First-principles data

| crystal | space group | system | functional | result |
|---|---|---|---|---|
| C15 TaV2 | Fd-3m | Nb substituting for Ta, 1 in 8 | optB88-vdW | DOS near EF (about ±0.4 eV) 1.318 states/eV per atom |
| Sc2ZrN3 | Immm | - | SevenNet-l3i5 (machine-learned potential) | bulk modulus 208 GPa |